NiGe2 (space group Fm-3m, #225); DFT-LDA; single-crystal elastic constant C44 33.11 GPa; VRH Poisson's ratio 0.376; aggregate compressional wave velocity VP 4.781 km/s; speed of sound (shear waves, polycrystal) 2.129 km/s; ΘD (elastic) 290.5 K
tetragonal SrC2 (space group I4/mmm, #139), (100) in-plane biaxial strain of -0.5%; PET-OMat-S (machine-learned potential); E_strain 0.366 meV/atom; average in-plane normal stress (+ tensile, − compressive) -0.650 GPa
B7N4As3 (space group I-4m2, #119); GGA-PBEsol; single-crystal elastic constant C44 202.4 GPa; VRH Poisson's ratio 0.189; hardness (Vickers, empirical estimate) 27.36 GPa; aggregate compressional wave velocity VP 9.895 km/s; speed of sound (shear waves, polycrystal) 6.131 km/s; ΘD (elastic) 975.9 K
Cs4KCuO2S (space group P4/mmm, #123); MACE-MPA-0+D3(BJ) (machine-learned potential); formation energy from the elements -1.10 eV/atom